amorphous InGaZnO4 with a low mass density of 4.75 g cm⁻³, O atom (bonded to 1 In, 1 Ga and 2 Zn; 3.31 Å from the defect) at interstitial H (charge -1; as H on metal; nearest metals Ga at 1.7 Å, In at 2.0 Å, In at 2.4 Å, In at 3.2 Å and Ga at 3.4 Å) by DFT-r2SCAN (remark: not checked against measurements; a learned potential made the glass; usually not the lowest form at this charge; without the cell's charged background, about 0.2 eV higher per unit of positive charge; with the core hole its sign may differ) => initial-state O 1s binding-energy shift (relative to its element's mean in the defect-free film) 0.12 eV, initial-state O 1s binding-energy shift (relative to the same atom without the defect) -0.09 eV